Simulation summary

When the point defect Ge(P) in GaP (gallium phosphide) (net spin 1 μB at charge 0 and 0 μB at charge -1) is calculated with r2SCAN (remark: depends on the cell's size; from an extrapolated curve; such barriers missed their lab check, and real ones can be far lower), the classical electron trapping barrier from configuration-coordinate potential energy curves, defect charge 0 before capture is 2.42 eV and the classical hole trapping barrier from configuration-coordinate potential energy curves, defect charge -1 before capture is 0.04 eV.

When RuO4 adsorbed on Ru/Si-terminated CsCl-type RuSi(110) precovered with 12.3 O per nm² (0.97 nm² cell) is calculated with r2SCAN+rVV10//rev-vdW-DF2 (remark: the same calculation in rev-vdW-DF2 missed its lab check on clean surfaces; the surface itself rearranges; the layer rearranges into a higher form than its reference, and a lower one may exist; an adsorbed state may be short-lived; the layer has a lower arrangement that the search missed; the search may have missed a lower arrangement of the layer; may include a further rebuilding of the surface), the binding energy to the surface (negative if bound) is -5.81 eV and the adsorption energy relative to that on the clean surface (positive = destabilized) is -0.37 eV.

When gaseous WH(CH3CH2O)Cp2 is calculated with ωB97X-D3(BJ), the μ is 2.39 D.

We ran DD-RSH-CAM on the point defect Pt(i) in cubic aluminum phosphide (remark: a lower state may be missing; this method missed its lab check on levels) and found that its zero-phonon transition energy for electron capture by the q = +1 defect is 1.88 eV, its relaxation energy for electron capture in charge state +1 is 0.28 eV, its average vibrational quantum for electron capture by a centre of charge +1 is 40 meV, its classical CC-diagram barrier to nonradiative electron trapping by a defect of charge +1 is 2.29 eV, its Eem (radiative e⁻ capture, initial charge +1) is 1.60 eV and its emission FWHM at room temperature for electron capture in charge state +1 is 0.31 eV.

When tin segregated at the Ru(0001)∥O-terminated α-quartz SiO2(0001) coincidence interface (one solute atom per 0.82 nm², matched at 13:4 surface cells, rotated by 13.9°, SiO2 strained by -0.9% and -0.9%) is calculated with RPBE (remark: not checked against measurements; an idealized interface, with no sites tried inside the SiO2), the segregation energy at the preferred site with respect to the substitutional position in bulk Ru (negative = exothermic) is -1.30 eV.

We ran r2SCAN molecular dynamics on the recoil ejection of Hf from the surface of bare HfN(100) (kick along the outward normal to the Hf atom, which has 5 Hf-N bonds to the surface and lies 0.14 Å below the highest atom, 0.82 nm² cell at 0 K, one trajectory after a recoil of 10.5 eV) and found that its peak pull-back force F_max(Hf) is 5.72 eV/Å, its upward displacement of the Hf atom at maximum force is 1.51 Å, its polar angle of the outgoing velocity as the Hf comes free is 0 °, its lateral kinetic energy of the Hf atom as it clears the surface is 0.00 eV, its kinetic energy in the slab upon escape of the hafnium atom is 0.77 eV and its maximum substrate atom displacement at the moment of Hf escape is 0.18 Å.

We ran ωB97X-D3(BJ) on the reactant complex of the gas-phase reaction Zr(N(CH3)2)4 + C6H5OH → Zr(OC6H5)(N(CH3)2)3 + HN(CH3)2 (singlet; second reactant: a molecular model of a phenolic hydroxyl; surface modeled: an oxidised carbon mask, or a resist) and found that its entropy change from the isolated reactants at 298 K and 1 bar is -188.8 J/(mol K) and its overall charge on the first reactant's atoms by Hirshfeld (stockholder) partitioning is 0.06 e.

When an O atom (neighbours Zn at 2.10 Å (which has 4 O), In at 2.11 Å (4 O), In at 2.11 Å (6 O), In at 2.32 Å (6 O); 2.59 Å from the defect) at interstitial H (charge -1; as H on metal; nearest metals Zn at 1.9 Å, In at 2.0 Å, Zn at 2.1 Å, Zn at 2.8 Å and In at 3.3 Å) in amorphous In-Zn oxide (In:Zn = 2:1) is calculated with r2SCAN (remark: not checked against measurements; a learned potential made the glass; usually not the lowest form at this charge; without the cell's charged background, about 0.2 eV higher per unit of positive charge; with the core hole its sign may differ), the O 1s binding energy shift in the initial-state approximation, relative to the O mean in the pristine film is -0.28 eV and the defect-induced initial-state shift in the O 1s binding energy of the same atom is -0.43 eV.